Calculated properties

InGa5TeSe5 (space group Cm) | r²SCAN+D3(BJ) | formation enthalpy -0.61 eV per atom
Sc2Pt5Ge (scandium platinum germanide) (space group Pbam), Au substitutional on Pt (Au_Pt) (site 2 of 3), 10% Au-doped | r2SCAN | cell length a 5.697 angstrom | unit-cell edge length b 11.62 angstrom | cell parameter along the c axis 3.961 angstrom | doped-site bond distance d_avg, averaged over the 12 nearest neighbours 2.939 angstrom | per-atom volume change ΔV/V0 2.317 %
FeOCl-type ZrNCl, 2D slab, 2-layer stack | r²SCAN+D3(BJ) | hole effective mass (harmonic mean over directions) 0.486 mₑ
NaH3ZnO3 (space group P42bc) | PBEsol | calculated minimum direct energy gap 3.263 eV
Co2ZnSi (cobalt zinc silicide) (space group P4/mmm), (1 1 0) surface, 15.2 Å thick film | SevenNet-l3i5 (machine-learned potential) | surface energy σ 1.49 J/m^2
Sc3Au2Cu intermetallic (space group P-3m1) | r2SCAN | cell length a 4.721 angstrom | cell parameter along the c axis 11.64 angstrom
Rb2CrCl4 (rubidium chromium chloride) (space group I4/mmm), (1 0 0) surface, 9.9 Å thick film | PBEsol | surface energy σ 0.19 J/m^2
ordered Hf0.5Zr0.5S0.5Se1.5 (space group P3m1), neutral S vacancy (V_S) (next to 3 Zr), calculated in a cell of 48 atoms | rVV10 (remark: doubtful: the moment doesn't fit the electron count, so bands are partly filled on this k-mesh) | cell spin magnetic moment 1.05 Bohr magnetons | largest single-site spin moment (m_max) 0.118 Bohr magnetons
Hf2MoRu intermetallic (space group P4/mmm), (1 1 0) surface, 4.6 Å thick film | HSE06 | electronic density of states near the Fermi level (within about 0.2 eV) 0.923 states/eV per atom
D0a MoNi3 | AM05 (remark: doubtful: it includes the strain energy of another functional's geometry) | formation enthalpy -0.14 eV per atom
Ca2PdAl3 intermetallic (space group R-3m), Ge substitutional on Al (Ge_Al), 1-in-12 replacement | HSE06 | energy of substitution -0.23 eV
Pd6Cu5Ge (palladium copper germanide), (010) surface slab, approximately 13 Å thick, indexed in the ordered unit cell, with Ag on the outermost Cu sites | HSE06 | work function 4.53 eV
In4N3As (space group P3m1), (11-20) surface, 9.2 Å film | HSE06 | electron affinity (EA) 4.54 eV
Ba3Ru2O7 (barium ruthenium oxide) (space group I4/mmm), neutral Ba vacancy (V_Ba) (9-fold site), 24-atom simulation cell, with respect to the elemental phases | PET-OMat-S (machine-learned potential) | formation energy E_f 4.86 eV
Cs2Hg3I8 (cesium mercury iodide) (space group P1), Sr substitutional on Cs (Sr_Cs), 1-in-4 replacement | HSE06 | calculated largest spacing between adjacent energy levels near the Fermi level 2.042 eV | calculated ε(lowest unoccupied) − ε(highest occupied) 0.000 eV
NbVP (niobium vanadium phosphide) (space group P31m), neutral Nb on the vanadium site (Nb_V), 27-atom simulation cell, with respect to the elemental phases | PET-OMAD-S (machine-learned potential) | formation energy E_f 0.63 eV
NaCdP (space group F-43m) | PBEsol | G_VRH 29.75 GPa | E_VRH 74.78 GPa | C11 97.53 GPa | C12 28.16 GPa | C44 26.84 GPa | Poisson's ratio νH in the Hill approximation 0.257
TaMoIr2 intermetallic (space group P4/mmm), neutral Ir vacancy (V_Ir), 32-atom simulation cell, with respect to the elemental phases | LDA (remark: doubtful: it includes the strain energy of another functional's geometry) | formation energy E_f 3.99 eV
MgCuZn2Se4 (magnesium copper zinc selenide) (space group I-42m), (1 0 0) surface, 8.4 Å thick film | r2SCAN | work function 3.81 eV
ScGe2 (scandium germanide) (space group C2/c), Si substitutional on Ge (Si_Ge) (site 2 of 3), 1-in-32 replacement | HISS | electronic density of states near the Fermi level (within about 0.4 eV) 0.300 states/eV per atom
SrNb2O6 (strontium niobium oxide) (space group C2/m), N substitutional on O (N_O) (site 1 of 3), 1-in-18 replacement | HSE06 | calculated ε(lowest unoccupied) − ε(highest occupied) 2.158 eV | cell spin magnetic moment 1 Bohr magnetons | largest single-site spin moment (m_max) 0.543 Bohr magnetons
WMo2ReSe8 (tungsten molybdenum rhenium selenide) (space group Pm), 2D slab, 1-layer slab | r²SCAN+D3(BJ)-ATM | formation enthalpy -0.50 eV per atom
RhPt2Sn4 intermetallic (space group R-3m) | PET-OMAD-S (machine-learned potential) (remark: without LO-TO splitting) | highest optical phonon frequency at Γ 202 cm⁻¹
MgPd2Cu intermetallic (space group Fm-3m) | r2SCAN | volume per atom 14.2 A^3/atom